Calculated properties

B2GP-PLYP-D3(BJ)//ωB97X-D3(BJ) gives the electron-attachment-induced fragmentation of vapor-phase TaCl3I into TaCl2I⁻ and neutral Cl (remark: not checked against measurements) a minimum energy thermochemically required for the reaction at 0 K of 3.02 eV.